Pt2Y2O7 (Fd-3m, no. 227) (temperature: 300) was studied in Boltzmann equation in r²SCAN, where its mean lattice thermal conductivity in r2SCAN at 300 K equals 21.0 W/(m K), its lattice thermal conductivity in its worst direction at 300 K by the Boltzmann equation in r2SCAN equals 20.99 W/(m K), its ratio of the best direction's lattice thermal conductivity to the worst's at 300 K by the Boltzmann equation in r2SCAN equals 1.00, its mean width of the phonons, as a share of their frequency, at 300 K by the Boltzmann equation in r2SCAN equals 1.30 % and its share of the lattice thermal conductivity that is tunnelling between modes at 300 K by the Boltzmann equation in r2SCAN equals 3.00 %.
A (001)-oriented surface of PbAs2Te4 (C2/m, no. 12) was studied in r²SCAN+rVV10, where its ionization energy equals 4.75 eV.
Within linear response in r²SCAN, SnNb4 (Cmmm, no. 65) is found to have an electron-phonon coupling λ of 1.22.
SnRu3W3Ta2Ti (P4/nmm, no. 129) was studied in DFT (r2SCAN), where its energy of formation equals -0.39 eV/atom.
Within r²SCAN+rVV10, VAlMg2N4 (I-4, no. 82) (temperature: 300) is found to have a lattice thermal conductivity in its best direction at 300 K by the Boltzmann equation in r2SCAN of 64.16 W/(m K), a mean lattice thermal conductivity with one isotope of each element at 300 K by the Boltzmann equation in r2SCAN of 66.02 W/(m K), a share of the heat-carrying phonons' scattering that is by four-phonon collisions at 300 K by the Boltzmann equation in r2SCAN of 2.3 %, a free path beyond which half of the heat is carried at 300 K by the Boltzmann equation in r2SCAN of 111.4 nm, a lattice thermal conductivity along a at 300 K by the Boltzmann equation in r2SCAN of 61.94 W/(m K) and a lattice thermal conductivity along b at 300 K by the Boltzmann equation in r2SCAN of 61.94 W/(m K).
SbICl2 (P21/m, no. 11) was studied in HSE06+D3, where its highest vibration at Γ, without the longitudinal shift, in HSE06 equals 328 cm⁻¹, its share of the strongest infrared line in the strength of all, in HSE06 equals 40 %, its strength of the strongest infrared line in HSE06 equals 261 km/mol per formula unit, its strength per volume of all the infrared lines in HSE06 equals 5.20 km/mol per Å³ and its frequency of the strongest infrared line in HSE06 equals 276 cm⁻¹.
Within r²SCAN+U+rVV10, Hg2Ni3O8 (C2/m) is found to have a volume of 11.0 Å³/atom.
RhNi6LiH10 (Cmmm, no. 65) was studied in DFT (r2SCAN), where its density equals 6.41 g/cm³, its energy above competing phases equals 81 meV/atom, its cohesive energy equals 3.27 eV/atom and its states at Fermi level equals 0.33 per eV per atom.
Within DFT (PBEsol), HgAu3 (Pm-3m, no. 221) is found to have a density of 18.47 g/cm³, an energy above competing phases of 25 meV/atom and a states at Fermi level of 0.31 per eV per atom.
Within r²SCAN+U, Ti2CoCaO6 (R3, no. 146) is found to have a volume of 11.2 Å³/atom.
matlockite-type bismuthyl iodide was studied in DFT (r2SCAN), where its calculated least direct gap equals 2.21 eV. When it is measured, the smallest direct gap is 1.94 eV (298 K, optical absorption).
MgKBr3 (Pnma, no. 62) was studied in hybrid DFT (HSE06), where its calculated least direct gap equals 5.23 eV.